First-principles data

HSE06 ΔSCF on r²SCAN+rVV10 geometries run on bare a-InGaZnO4 surface, Ga atom (bonded to 3 C, and to O of the surface) of intact adsorbed GaMe3, surface coverage 0.86 nm⁻² (remark: its lab check passed, but had no case like this; one small patch, and a learned potential made the glass; its calibration, in a metal, may not carry over; at best metastable, as a reacted form is lower) finished: core-level Ga 2p3/2 binding energy (from the vacuum level of the adsorbate-free surface, calibrated to one measured line) = 1122.21 eV
PBEsol ΔSCF on r²SCAN+rVV10 geometries run on GaN(0001), with H on three in four of the top Ga atoms, surface Ga atom (bonded to 3 N; 0.5 Å below the surface's top heavy atom; one of 3 alike) (remark: its lab check passed, but had no case like this; the slab has an unscreened polarization field; its calibration, in a metal, may not carry over) finished: core-level Ga 2p3/2 binding energy (from the vacuum level, calibrated to one measured line) = 1123.24 eV